Simulation summary

TiW3Se4Te4 (No. 25); rVV10; lowest zone-centre optic mode frequency (negative when imaginary) 19.38 cm-1
ordered Si0.5Sn0.5 (No. 186), -1% biaxial strain in the (0001) plane; HSE06; lowest zone-centre optic mode frequency (negative when imaginary) 30.82 cm-1
Sr3AsBr3 (No. 221); r2SCAN+D3(BJ); lowest zone-centre optic mode frequency (negative when imaginary) 33.37 cm-1; mean electronic dielectric constant ε_∞ 4.274; polarization-averaged long-wavelength refractive index 2.067; refractive index difference n_e − n_o 0.000
InCdTi10 (No. 12), -2% uniaxial strain along [100]; PET-OMAD-S (machine-learned potential) (remark: doubtful: it relaxed to a cell whose proportions differ from the given one's by over 8%); lowest zone-centre optic mode frequency (negative when imaginary) 83.10 cm-1